First-principles data

## melt-quenched amorphous germanium-arsenic-selenium-sulfur (50 at.% Ge, 17 at.% As, 12 at.% Se and 21 at.% S)
r²SCAN with HSE06's shift results
remark: a learned potential made the glass; this method failed a lab check: Tauc gap, between like materials
theoretical Tauc-plot optical bandgap: 0.795 eV

## melt-quenched amorphous Hf₁₉.₉Ti₈.₆Y₅.₈O₆₅.₇
r2SCAN results
remark: a learned potential made the glass
static relative permittivity: 20.9

## melt-quenched amorphous germanium-arsenic-tellurium (32 at.% Ge, 24 at.% As and 44 at.% Te)
r²SCAN+rVV10 results
remark: a learned potential made the glass
density: 5.319 g/cm³
Young's modulus of elasticity: 27.1 GPa
average coordination number: 2.90
average nearest-neighbor bond length: 2.607 Å
formation energy: 0.0725 eV/atom

## melt-quenched amorphous Si₂₆.₇B₈O₆₅.₃
r²SCAN+rVV10 results
remark: a learned potential made the glass
density: 2.151 g/cm³
Young's modulus of elasticity: 50.5 GPa
mean number of nearest neighbours around a cation: 3.76
average nearest-neighbor bond length: 1.575 Å
formation energy: -2.87 eV/atom

## melt-quenched amorphous Si₁₅.₅Ca₁₃.₉B₁₀.₃O₆₀.₃
r²SCAN with HSE06's shift results
remark: a learned potential made the glass
theoretical Tauc-plot optical bandgap: 6.66 eV
refractive index n at λ = 633 nm: 1.593

## amorphous Ni77P23
r2SCAN results
remark: a learned potential made the glass
density: 8.030 g/cm³
average coordination number: 11.7
average nearest-neighbor bond length: 2.455 Å
formation energy: -0.316 eV/atom

## melt-quenched amorphous gallium-indium-tellurium (8 at.% Ga, 7 at.% In and 85 at.% Te)
r²SCAN+rVV10 results
remark: a learned potential made the glass
density: 5.656 g/cm³
Young's modulus of elasticity: 19.9 GPa
average coordination number: 2.66
average nearest-neighbor bond length: 2.808 Å
formation energy: -0.0367 eV/atom

## amorphous In51Ge26Si23 oxide
r²SCAN+rVV10 results
remark: a learned potential made the glass
density: 5.099 g/cm³
Young's modulus of elasticity: 79.4 GPa
mean number of nearest neighbours around a cation: 4.86
average nearest-neighbor bond length: 1.959 Å
formation energy: -2.06 eV/atom

## melt-quenched amorphous Si₃₁.₂Y₇Al₂.₉O₂₂.₄N₃₆.₅
r²SCAN with HSE06's shift results
remark: a learned potential made the glass
theoretical Tauc-plot optical bandgap: 4.69 eV
refractive index n at λ = 633 nm: 1.954

## melt-quenched amorphous Si₂₆.₁Al₆.₄Mg₅.₆B₄.₇O₂₂.₉N₃₄.₃
r2SCAN results
remark: a learned potential made the glass
static relative permittivity: 7.68

## amorphous Sn56In27Si17 oxide
r²SCAN with HSE06's shift results
remark: a learned potential made the glass
theoretical Tauc-plot optical bandgap: 2.57 eV
refractive index n at λ = 633 nm: 1.980

## melt-quenched amorphous Ti₁₈.₉Ta₇.₄Ba₅.₇Nb₁.₇O₆₆.₃
r2SCAN results
remark: a learned potential made the glass
static relative permittivity: 22.2

## melt-quenched amorphous Hf₁₁.₅Y₈.₇Si₈.₃Zr₆.₃O₆₅.₂
r2SCAN results
remark: a learned potential made the glass
static relative permittivity: 14.4

## melt-quenched amorphous germanium-silicon-antimony-selenium (15 at.% Ge, 19 at.% Si, 12 at.% Sb and 54 at.% Se)
r2SCAN results
remark: a learned potential made the glass
static relative permittivity: 12.3

## amorphous Al80Zn20 oxide
r²SCAN with HSE06's shift results
remark: a learned potential made the glass
theoretical Tauc-plot optical bandgap: 4.60 eV
refractive index n at λ = 633 nm: 1.695

## amorphous iron-tantalum-silicon-phosphorus (56 at.% Fe, 10 at.% Ta, 16 at.% Si and 18 at.% P)
r2SCAN results
remark: a learned potential made the glass
density: 7.937 g/cm³
average coordination number: 11.6
average nearest-neighbor bond length: 2.582 Å
formation energy: -0.183 eV/atom